First-principles data

tetragonal intermetallic RhPdPt6 (P4/mmm, tetragonal)
functional: r2SCAN meta-GGA
mean Bader basin volume (Rh): 13.3 Å³
mean Bader basin volume (Pd): 13.6 Å³
mean Bader basin volume (Pt): 15.7 Å³

monoclinic PbGaBrCl4 (C2/m, monoclinic)
functional: r2SCAN+rVV10
mean Bader basin volume (Pb): 25.2 Å³
mean Bader basin volume (Ga): 11.0 Å³
mean Bader basin volume (Br): 40.5 Å³
mean Bader basin volume (Cl): 34.1 Å³

tetragonal intermetallic Ba2ZnGa7 (P-4m2, tetragonal)
functional: r2SCAN meta-GGA
mean Bader basin volume (Ba): 26.0 Å³
mean Bader basin volume (Zn): 19.1 Å³
mean Bader basin volume (Ga): 21.5 Å³

hexagonal Sc2Ru12P7 (scandium ruthenium phosphide) (P-6, hexagonal)
functional: r2SCAN meta-GGA
mean Bader basin volume (Sc): 10.8 Å³
mean Bader basin volume (Ru): 14.7 Å³
mean Bader basin volume (P): 13.2 Å³

orthorhombic Ba3B2N4 (barium nitridoborate) (P212121, orthorhombic)
functional: r2SCAN meta-GGA
mean Bader basin volume (Ba): 26.3 Å³
mean Bader basin volume (B): 3.5 Å³
mean Bader basin volume (N): 22.1 Å³

tetragonal Ca3Mn2CmO8 (P4mm, tetragonal)
functional: r2SCAN+U
mean Bader basin volume (Ca): 11.9 Å³
mean Bader basin volume (Mn): 6.6 Å³
mean Bader basin volume (Cm): 16.9 Å³
mean Bader basin volume (O): 13.0 Å³

Sr4Te2SeS (P2/m)
functional: r2SCAN+rVV10
mean Bader basin volume (Sr): 20.0 Å³
mean Bader basin volume (Te): 50.3 Å³
mean Bader basin volume (Se): 42.3 Å³
mean Bader basin volume (S): 39.1 Å³

tetragonal intermetallic MgHf2Ir2 (P4/mbm, tetragonal)
functional: r2SCAN meta-GGA
mean Bader basin volume (Mg): 7.7 Å³
mean Bader basin volume (Hf): 13.6 Å³
mean Bader basin volume (Ir): 29.1 Å³